tetragonal Ba$_{2}$CaPbF$_{8}$ (I4/mmm) by r²SCAN => E$_{form}$ -3.76 eV per atom
Y3CrC3 (Cmcm) by r²SCAN => E$_{form}$ -0.42 eV per atom